{"compound": "GaGeTe", "space_group": "No. 166", "system": "gap: HSE06, wavelength: 589, thickness: 500", "method": "r²SCAN with independent particles and HSE06's gap, where absorption reaches 1 per μm", "remark": "0.52 eV above the gap", "optical absorption edge taken at α = 1 μm⁻¹ [eV]": 1.61}
{"compound": "B4C", "space_group": "No. 8", "system": "gap: HSE06, wavelength: 589, thickness: 500", "method": "r²SCAN with independent particles and HSE06's gap, where absorption reaches 1 per μm", "remark": "by direct transitions alone, 0.69 eV above the indirect gap", "optical absorption edge taken at α = 1 μm⁻¹ [eV]": 4.49}
{"compound": "chalcopyrite MgSiP2", "system": "gap: HSE06, wavelength: 589, thickness: 500", "method": "r²SCAN with independent particles and HSE06's gap, where absorption reaches 1 per μm", "remark": "0.84 eV above the gap", "optical absorption edge taken at α = 1 μm⁻¹ [eV]": 2.84}
{"compound": "behierite (TaBO4)", "system": "gap: G0W0, wavelength: 589, thickness: 500", "method": "r²SCAN with independent particles and G0W0's gap, where absorption reaches 1 per μm", "remark": "by direct transitions alone, 0.17 eV above the indirect gap", "optical absorption edge taken at α = 1 μm⁻¹ [eV]": 5.80}
{"compound": "double perovskite La2MgTiO6", "system": "gap: HSE06, wavelength: 589, thickness: 500", "method": "r²SCAN+U with independent particles and HSE06's gap, where absorption reaches 1 per μm", "optical absorption edge taken at α = 1 μm⁻¹ [eV]": 5.08}
{"compound": "Mg2Mn2Ta2O9", "space_group": "No. 165", "system": "gap: HSE06, wavelength: 589, thickness: 500", "method": "r²SCAN with independent particles and HSE06's gap, where absorption reaches 1 per μm", "remark": "by direct transitions alone, 0.27 eV above the indirect gap", "optical absorption edge taken at α = 1 μm⁻¹ [eV]": 4.47}
{"compound": "tetragonal ZrOS", "system": "gap: HSE06, wavelength: 589, thickness: 500", "method": "r²SCAN with independent particles and HSE06's gap, where absorption reaches 1 per μm", "remark": "0.81 eV above the gap", "optical absorption edge taken at α = 1 μm⁻¹ [eV]": 2.42}
{"compound": "AgAsS2", "space_group": "R-3", "system": "gap: HSE06, wavelength: 589, thickness: 500", "method": "r²SCAN+rVV10 with independent particles and HSE06's gap, where absorption reaches 1 per μm", "remark": "by direct transitions alone, 0.22 eV above the indirect gap", "optical absorption edge taken at α = 1 μm⁻¹ [eV]": 2.38}